Computed values

RPBE on r²SCAN geometries predicts that an In-on-W substitution (In_W) in WSi2 (I4/mmm, No. 139) (element-rich limits at μ_i = μ_i(pure element) or where a vacancy formation energy reaches zero, other compounds neglected) (remark: not checked against measurements; may not be converged with the cell's size) has a dissolution energy of In from bulk In (W-rich) of 5.22 eV and a dissolution energy of In from bulk In (Si-rich) of 4.31 eV. r2SCAN meta-GGA predicts that the complex formed by a native O interstitial and a Hf-on-In substitution (O_i–Hf_In) in bixbyite In2O3 (charge -1, on the In site with 6 O at 2.13 to 2.23 Å, atom: O with 1 Hf at 2.02 Å, 3 In at 2.14 to 2.38 Å and 4 O at 2.46 to 2.58 Å, part of the defect) has a ground-state Bader charge of O of -1.27 e and a Δq_Bader(O) relative to the pristine bulk of 0.02 e. r²SCAN+rVV10 gives a regular Si-O bond near the interface of SiO2 on the polar faces of Al0.25Ga0.75N (1.6 Å into the amorphous SiO2 from interface 1, the metal face, (0001), of Al0.25Ga0.75N against SiO2, total charge 0, reaction: Si-O + H2 → Si-H + H-O) (remark: one path at one site in one model; may include a change elsewhere in the stack; not checked against measurements) an energy change from the isolated neutral site and gaseous H2 to the initial state of -0.08 eV, a saddle-point energy relative to the neutral site and H2 at infinite separation of 1.16 eV and an E_FS relative to neutral site + H2(g) of -0.36 eV. scalar-relativistic CCSD(T) predicts that a pair of neutral Fe and Ru atoms in vacuum (lowest state found, head-on (180° c.m. scattering), c.m. energies) (remark: not checked against measurements) has a classical turning point at 10 eV of 1.398 angstrom, a classical turning point at 30 eV of 1.222 angstrom, a classical turning point at 300 eV of 0.799 angstrom, a classical turning point at 1000 eV of 0.600 angstrom and a classical turning point at 3000 eV of 0.4214 angstrom.